First-principles data

compound  symmetry  case  theory  mean U_LR [eV]  mean linear-response V (metal–ligand) [eV]  d-projected weight at the valence-band maximum (VBM) within PBEsol+U+V [%]
RbFeAl2F9  Cmmm, no. 65  element: Fe  PBEsol+U+V  7.12  1.26  92
epsilon-FeO(OH)  Pmn21  element: Fe  PBEsol+U+V  6.09  0.94  17
LaMoO3  Pnma, no. 62  element: Mo  PBEsol+U+V  4.52  0.84  51
manganese trifluoride  P312, no. 149  element: Mn  PBEsol+U+V  5.76  0.72  44
inverse spinel CuFe2O4  Imma  element: Fe  PBEsol+U+V  6.24  1.16  15
Ac2NiMnO6  R-3, no. 148  element: Mn  PBEsol+U+V  7.35  0.92  8
orthorhombic lutetium chromite  -  element: Cr  PBEsol+U+V  6.35  0.88  17
FrFe2F7  P4/mmm, no. 123  element: Fe  PBEsol+U+V  5.84  1.45  15
Sm2CuFeO6  P21/c, no. 14  element: Fe  PBEsol+U+V  6.68  1.05  13
KNiCrF6  F-43m  element: Ni  PBEsol+U+V  8.39  1.33  44
Ca3Co3Fe2O12  Ia-3d  element: Co  PBEsol+U+V  7.36  1.72  14
IrBrF5  P-1, no. 2  element: Ir  PBEsol+U+V  4.72  1.21  19
Fe2O(PO4)  I41md, no. 109  element: Fe  PBEsol+U+V  6.94  1.15  33
LiMoO2  R-3m, no. 166  element: Mo  PBEsol+U+V  4.23  0.81  62
Co3(PO4)2(OH)2  P-1, no. 2  element: Co  PBEsol+U+V  8.33  1.16  8
Sr2CoRuO6  I4/m, no. 87  element: Co  PBEsol+U+V  7.27  1.43  13
Pb2CrWO6  I4mm, no. 107  element: W  PBEsol+U+V  3.91  0.90  51
K3Fe4S6  C2/m, no. 12  element: Fe  PBEsol+U+V  5.77  0.38  14
potassium ferrite  Pna21, no. 33  element: Fe  PBEsol+U+V  6.37  1.59  13
Al2VO4  Imma, no. 74  element: V  PBEsol+U+V  6.23  0.79  74
FeF4  P21/c  element: Fe  PBEsol+U+V  6.40  1.24  10
Cs2CrI4  Cmce  element: Cr  PBEsol+U+V  5.92  0.13  5
LiNi2CrO4  P-1, no. 2  element: Ni  PBEsol+U+V  7.57  0.72  17
WMoCl6  P312  element: Mo  PBEsol+U+V  3.65  0.31  59
K2CoPdF6  P-1, no. 2  element: Pd  PBEsol+U+V  5.67  1.34  40
CaCuO2  P4/mmm, no. 123  element: Cu  PBEsol+U+V  10.10  1.35  7
Ti2N2ICl  P21/m  element: Ti  PBEsol+U+V  5.66  0.77  14
CoMnIn2O6  P21/c, no. 14  element: Mn  PBEsol+U+V  7.57  1.05  11
CaFeO2  I41/amd  element: Fe  PBEsol+U+V  6.75  0.68  17
triclinic CuWO4  P-1  element: Cu  PBEsol+U+V  9.67  1.10  4
FeB2O4  P-1  element: Fe  PBEsol+U+V  7.02  0.74  14
LiNiWCl6  P2221, no. 17  element: W  PBEsol+U+V  3.03  0.10  51